Crystal, Symmetry, System, Theory, Remark, Result
Sr4Bi2O(100), I4mm, 9.9 Å thin film, DFT (PBEsol), -, specific surface energy 0.70 J/m2
Ca3Mg2Al7(100), C2/m, 9.2 Å thin film, r2SCAN meta-GGA, doubtful: it includes the strain energy of another functional's geometry, specific surface energy 0.88 J/m2
TaMo3, P4/mmm, "neutral Mo vacancy (site 4 of 4), supercell of 32 atoms", DFT (PBEsol), -, density of states N(E) averaged over approximately E_F ± 0.4 eV 0.635 states/eV per atom
orthorhombic SrHfO3, Pnma, "K incorporated on the Sr sublattice, 1-in-8 replacement", DD-r²SCANH, -, total spin magnetic moment of the cell 1 μB; maximum spin magnetic moment on a single atom 0.126 μB
Ag2HgI4, I-42m, "(101) surface, 17.0 Å film", GAM, doubtful: it includes the strain energy of another functional's geometry, specific surface energy 0.09 J/m2
K3TiNb2O9, P-3m1, "neutral O vacancy (next to 2 Nb), supercell of 30 atoms", r2SCAN meta-GGA, -, mean radial shift ⟨Δr⟩ of the defect's first neighbours (negative if inward) 0.261 Å; largest displacement magnitude among host-lattice atoms 0.261 Å
CrIr2Pd, R-3m, "(11-20) surface, 6.7 Å film", DFT (PBEsol), -, specific surface energy 2.93 J/m2
NiAs-type ScTe, -, "Mo incorporated on the Sc sublattice, 1-in-24 replacement", r²SCAN+SOC, doubtful: it includes the strain energy of another functional's geometry, energy of substitution 3.71 eV